Simulation summary

r²SCAN+rVV10 run on Ba(IO3)2 (space group Fdd2) finished: volumetric mass density = 4.85 g cm⁻³, signed distance to the hull of all other phases (positive above) = 32 meV per atom, cohesive energy = 3.63 eV atom⁻¹ [experiment: Ba(IO3)2 (C2/c): density = 5.23 g/cm³ (293 K)]
DFT (r2SCAN) run on LiVAu6 (space group Fm-3m) finished: net magnetization = 0.44 μ_B/atom
r²SCAN+rVV10 run on W2Se3S (space group P63/mmc) finished: formation energy = -0.69 eV atom⁻¹
DFT (r2SCAN) run on Li3GaGe2 (space group Cmcm), wavelength: 633, thickness: 10 finished: smallest eigenvalue of the plasma frequency tensor = 3.26 eV, median-to-maximum ratio of the plasma frequencies along the three principal axes = 0.36, optical reflectance for 633 nm light = 57 %, LSPR quality factor −ε′/ε″ (λ = 633 nm) = 0.08, lightness in CIE L*a*b* colour space = 81, a* (CIE 1976 L*a*b*) = -1
r²SCAN+rVV10 run on Pb3GeTe4 (space group I-43m) finished: ε(0) = 124.9
hybrid DFT (HSE06) run on ReGaGe (space group I4mm) finished: computed smallest direct band-gap energy Eg,dir = 0.89 eV
G₀W₀@r²SCAN, before the exciton run on MgWO4 (space group C2/m) finished: computed Eg (G0W0, no excitonic correction) = 4.88 eV
DFT (r2SCAN) run on LaGa2 (space group P6/mmm) finished: computed bandgap energy = 0.00 eV [experiment: band gap = 0 eV (a metal, no gap)]
DFT (r2SCAN) run on Al5BO5 (space group P3) finished: r2SCAN-calculated ε_inf = 3.94
r²SCAN's bands fitted to HSE06's (with spin-orbit coupling) run on GePoO4 (space group I41/a), temperature: 900, bands: hse06, carriers: electrons, doping: 19 finished: electronic band gap used (HSE06 hybrid functional, spin-orbit effects included) = 3.45 eV
hybrid DFT (HSE06) run on 2H-GeC finished: computed smallest direct band-gap energy Eg,dir = 3.99 eV, volumetric mass density = 5.93 g cm⁻³
r²SCAN+U run on V2Si2O7 (space group P-1) finished: largest atomic magnetic moment = 1.55 μB, magnetisation μ0M = 0.00 T, energy of the lowest non-ferromagnetic order relative to the ferromagnetic state = -4 meV per magnetic atom